Simulation summary

According to rev-vdW-DF2, TaF5 on the Si-terminated (10-12) surface of TaSi2 precovered with 6.5 I/nm² (slab area 1.53 × 10⁻¹⁴ cm² per cell) (remark: the surface itself rearranges; an adsorbed state may be short-lived; the search may have missed a lower arrangement of the layer) has a longest Ta-F bond length within the adsorbate of 1.91 Å.